Calculated properties

At the optB88-vdW on rev-vdW-DF2 geometries level, an ordered monolayer of the carboxylic acid C7H6O2 (R-COOH → RCOO* + ½ H2, R = phenyl) on bare Cu(100) (3.94 molecules per nm², 2 per cell) (remark: not checked against measurements) shows a per-molecule reaction energy ΔEr (from the uncoated surface and gaseous reactant, ΔEr < 0 favorable) of -1.49 eV.

According to PBEsol, Zn-vacancy-assisted migration of Zn-site Mg in wurtzite zinc(II) oxide (space group P63mc, No. 186) (path: the lowest for long-range travel within one plane, charge -2) (remark: a rival form or path lies close; not checked against measurements) has an activation volume for migration (positive when the barrier increases with pressure) of -0.9 Å³, a rate of change of the diffusion barrier with equibiaxial tensile strain in the (001) plane of -4 meV/%, a (∂Em/∂ε)_min over orientations, uniaxial stress along [100], tension positive of -12 meV/% and a maximum strain derivative of the migration barrier over orientations, uniaxial stress along [100] (tensile strain positive) of 4 meV/%.

At the r2SCAN+rVV10 level, ZrO2:(Gd,Nb) in the polar Pca2₁ phase, on 6.25% and 6.25% of cation sites respectively (mechanically free, single Zr28Gd2Nb2O64 SQS, monodomain, long axis as 1, polarization as 3, sign of P taken from the fluorite reference) (remark: not checked against measurements) shows an elastic constant C11 of 354 GPa, an elastic constant C22 of 375 GPa, an elastic constant C33 of 360 GPa, an elastic constant C23 of 122 GPa, an elastic constant C13 of 105 GPa and an elastic constant C12 of 138 GPa.

According to r²SCAN, the Σ53 (950)[001] symmetric tilt grain boundary in bcc Ta (remark: this method missed its lab check; may depend on the cell's size) has an EGB of 1.515 J m-2 and an interfacial excess volume per unit area of 0.25 Å.